DFT results

formula & space group & case & theory & remark & result & measured \\
\hline
trigonal Zn$_{3}$Be$_{3}$SeTe$_{5}$ & P3m1 & - & DFT-HSE06 & - & ΔE$_{f}$ -0.57 eV atom⁻¹ & - \\
rhombohedral Zn$_{6}$HgS$_{7}$ & R3m & - & PET-MAD-S 1.6 (machine-learned potential) & - & V/N 20.4 Å³ per atom & - \\
orthorhombic Ag$_{3}$AsS$_{4}$ & Pmn2$_{1}$ & - & Hartree-Fock & - & calculated lowest direct band-gap energy E$_{dir}$ 8.485 eV & - \\
cubic Zn$_{4}$NbTi & F$\bar{4}$3m & -1.5% biaxial strain in the (001) plane & DFT-r2SCAN & - & V/N 14.4 Å³ per atom & - \\
monoclinic Cu$_{2}$GeS$_{3}$ & - & -1% biaxial strain in the (100) plane & DFT-HSE06 & - & V/N 18.3 Å³ per atom & - \\
BaSrZr2O6 & Imm2 & -1% uniaxial strain along [100] & DFT-PBEsol & doubtful & directional harmonic mean hole mass ⟨1/m$_{h}$*⟩⁻¹ 2.420 m_0 & - \\
hexagonal AlCo$_{2}$ & P6$_{3}$/mmc & - & EAM (force field) & - & V/N 12.6 Å³ per atom & - \\
cubic InNiPtMg & F$\bar{4}$3m & - & PET-OMat-S (machine-learned potential) & - & lowest Γ-point phonon frequency excluding acoustic modes (imaginary reported as negative) 93.54 cm⁻¹ & - \\
tetragonal SnCdAg$_{2}$Te$_{4}$ & I$\bar{4}$2m & +2% uniaxial strain along [001], other dimensions held & DFT-PBEsol & - & calculated band-gap energy 0.00 eV & - \\
NbAg2 & Immm & on the lattice of NbPt2 & DFT-PBEsol & - & S-wave velocity of the polycrystalline material 2.444 km/s; Debye temperature derived from elastic moduli 328.6 K & - \\
BaAu2Al2 & P4/nmm & at 0.5 GPa & MS2 & - & calculated band-gap energy 0.00 eV & - \\
rhombohedral HfTi$_{2}$CrN$_{4}$ & R3m & - & vdW-DF & - & total magnetic moment per atom 0.26 μ_B/atom & - \\
rhombohedral MnLa$_{2}$CdO$_{6}$ & R3 & R3 order with 43% unlike pairs & DFT-r2SCAN & - & V/N 13.2 Å³ per atom & - \\
monoclinic SnZnAs$_{2}$ & Cm & - & DFT-r2SCAN & - & ΔE$_{f}$ -0.22 eV atom⁻¹ & SnZnAs2 (I-42d): formation enthalpy -58.6 kJ/mol, or -0.152 eV/atom \\
monoclinic ordered Mg$_{0.25}$Cd$_{0.75}$HfN$_{2}$ & C2 & - & DFT-HSE06 & - & calculated density 8.160 g cm⁻³; average nearest-neighbor distance ⟨d$_{NN}$⟩ 2.091 Å; length of lattice vector a 7.026 Å; cell parameter along the b axis 9.789 Å; lattice parameter c 7.027 Å; lattice parameter β (conventional cell) 90.01 ° & - \\
tetragonal GaAlCu$_{2}$Y & I4mm & at 15 GPa & vdW-DF2 & - & density of electronic states g(E) within roughly 0.2 eV on either side of the Fermi level 0.507 states/eV per atom & - \\